HSE06 on r2SCAN geometries run on amorphous InGaZnO4 (cooled at 3 K/ps), O atom (of those within 4 Å) whose 1s level changes most at an O vacancy (charge +2) (remark: such values missed their lab check; a learned potential made the glass; some sites aren't minima in HSE06; some sites include a lasting rearrangement of the glass) finished: size of the quadrupole coupling C_Q of ¹⁷O (mean over the 3 sites where it's bonded to 1 In, 2 Ga and 1 Zn) = 3.93 MHz, size of the quadrupole coupling C_Q of ¹⁷O (mean over the 3 sites where it's bonded to 1 In, 1 Ga and 1 Zn) = 4.53 MHz, size of the quadrupole coupling C_Q of ¹⁷O (mean over the 3 sites where it's bonded to 1 In, 1 Ga and 2 Zn) = 2.66 MHz